First-principles data

At the r2SCAN+rVV10 level, the reaction O-H* + HfCpCl3 → O-Hf(C5H5)Cl2* + HCl (HfCpCl3 = trichloro(cyclopentadienyl)hafnium) at a full inhibitor layer of acetic acid (bound by AcOH + OH* → C2H3O2* + H2O; 3.4 per nm²) on a-SiO2 (4.1 OH/nm²) (1.45 nm² cell) (remark: an unconfirmed saddle; one patch of a glass that a learned potential made; the slab has a lower form) shows a Bader net atomic charge of the reacting O at the saddle point of -1.55 e, a Bader net atomic charge of the reacting H at the saddle point of 0.39 e, a Bader net atomic charge of the reacting Hf at the saddle point of 2.46 e and a Bader net atomic charge of the reacting Cl at the saddle point of -0.36 e.